First-principles data

Compound	Symmetry	System	Functional	Remark	Result
LaMoO<sub>4</sub>	C2/c	-	PET-OMat-S (machine-learned potential)	-	cell volume per atom 14.0 Å3/atom
Ti<sub>3</sub>FeAl<sub>3</sub>Si<sub>2</sub>	P31m	neutral Fe<sub>Ti</sub> defect, cell size N<sub>atoms</sub> = 27	DFT (PBEsol)	doubtful	total spin magnetic moment of the cell 1.367 μ_B